[r2SCAN] intermetallic Y4RuIr [No. 15]: ΔE_f = -0.54 eV per atom
[r2SCAN] lanthanum gadolinium vanadium oxide (LaGd3V4O16) [No. 21]: ΔE_f = -3.25 eV per atom
[r2SCAN] CoAl3 [Cmcm]: ΔE_f = -0.33 eV per atom; vs expt.: CoAl3 (phase not stated): formation enthalpy -36.4 kcal/mol (298 K)
[r2SCAN+rVV10] CmHAt2 [P63/mmc]: ΔE_f = -1.12 eV per atom